Simulation summary

tetragonal ZrTaC₂ (No. 123), (110) face, 4.6 Å film by PET-MAD-S 1.6 (machine-learned potential) → E_surf 1.81 J/m^2
NiFe (P-6m2), (11-20) surface, 7.4 Å film by MEAM (force field) → E_surf 2.14 J/m^2
CrB-type CaSi, (001) face, 11.7 Å film by revPBE (remark: doubtful: it includes the strain energy of another functional's geometry) → E_surf 0.64 J/m^2
orthorhombic PtPd₅Si₃ (No. 38), (010) face, 5.6 Å film by PET-OMat-S (machine-learned potential) → E_surf 1.40 J/m^2
cubic Mg₂ZnPd (No. 225), (110) face, 11.4 Å film by r²SCAN (remark: doubtful: it includes the strain energy of another functional's geometry) → E_surf 1.02 J/m^2
orthorhombic AuCuSn₂ (No. 44), (010) face, 16.0 Å film by PW91 (remark: doubtful: it includes the strain energy of another functional's geometry) → E_surf 1.06 J/m^2
monoclinic In₂AlPAs₂ (No. 8), (010) face, 8.4 Å film by GGA-PBE → E_surf 0.55 J/m^2
hexagonal HgZnSe₂ (No. 186), (10-10) face, 3.7 Å film by GGA-PBE → E_surf 0.15 J/m^2
L11 PtPd, (11-20) face, 9.6 Å film by LDA (remark: doubtful: it includes the strain energy of another functional's geometry) → E_surf 2.40 J/m^2
B3P2Sb (P3m1), (11-20) surface, 10.2 Å film by LDA (remark: doubtful: it includes the strain energy of another functional's geometry) → E_surf 1.56 J/m^2
L10 PdNi, (110) face, 3.8 Å film by MACE-MPA-0 (machine-learned potential) → E_surf 1.65 J/m^2
monoclinic CoNiB₂ (No. 11), (100) face, 11.1 Å film by GGA-PBE (remark: doubtful: it includes the strain energy of another functional's geometry) → E_surf 2.70 J/m^2
hexagonal ZrMoN₂ (No. 187), (11-20) face, 4.4 Å film by GGA-PBEsol → E_surf 2.48 J/m^2
CdAs (Pbca), (001) surface, 12.2 Å film by SevenNet-l3i5+D3(BJ) (machine-learned potential) → E_surf 0.60 J/m^2
trigonal Te, (0001) face, 15.9 Å film by GGA-PBEsol → E_surf 0.48 J/m^2
tetragonal BaMgSi (No. 129), (100) face, 4.6 Å film by PET-OMAD-S (machine-learned potential) → E_surf 0.57 J/m^2
zinc-blende BP (No. 216), (110) face, 6.4 Å film by MACE-MPA-0+D3(BJ) (machine-learned potential) → E_surf 2.20 J/m^2
NiSi (Pmmn), (001) surface, 18.7 Å film by GGA-PBEsol → E_surf 2.16 J/m^2
Bh CoPt (No. 187), (11-20) face, 8.0 Å film by MACE-MPA-0 (machine-learned potential) → E_surf 2.02 J/m^2
tetragonal TaRuN (No. 129), (100) face, 4.5 Å film by GGA-PBE → E_surf 2.67 J/m^2
tetragonal ZrCuSiAs (No. 129), (100) face, 7.3 Å film by SevenNet-l3i5 (machine-learned potential) → E_surf 1.37 J/m^2
anhydrite (CaSO4) (Cmcm), (100) surface, 7.0 Å film by r²SCAN → E_surf 0.34 J/m^2
orthorhombic ZrSi₂ (No. 63), (001) face, 5.5 Å film by r²SCAN (remark: doubtful: it includes the strain energy of another functional's geometry) → E_surf 1.70 J/m^2
Sc2O3 (R-3c), (10-11) surface, 8.9 Å film by GGA-PBE → E_surf 1.65 J/m^2
La2ScAlO6 (R-3), (11-20) surface, 11.2 Å film by SevenNet-l3i5 (machine-learned potential) → E_surf 0.99 J/m^2
trigonal Pt₂Ga₃ (No. 164), (0001) face, 5.2 Å film by WC (remark: doubtful: it includes the strain energy of another functional's geometry) → E_surf 1.10 J/m^2
cubic FeAl (No. 221), (110) face, 10.1 Å film by GGA-PBEsol → E_surf 2.21 J/m^2
rhombohedral BaGeF₆ (No. 166), (11-20) face, 7.5 Å film by vdW-DF-cx (remark: doubtful: it includes the strain energy of another functional's geometry) → E_surf 0.36 J/m^2
tetragonal PtBi₂ (No. 139), (100) face, 5.1 Å film by GGA-PBE → E_surf 0.64 J/m^2
C49 TiSi₂, (001) face, 3.6 Å film by PW91 (remark: doubtful: it includes the strain energy of another functional's geometry) → E_surf 1.64 J/m^2
orthorhombic GeSiO₄ (No. 65), (100) face, 15.2 Å film by SCAN (remark: doubtful: it includes the strain energy of another functional's geometry) → E_surf 1.43 J/m^2
rhombohedral LaY (No. 160), (11-20) face, 7.4 Å film by r²SCAN → E_surf 0.93 J/m^2